First-principles data

With r²SCAN+D3(BJ), we obtain for the (11-20) facet of Mg3N2 (trimagnesium dinitride) in R-3c (d_slab = 10.8 Å) a surface energy of 1.98 J/m².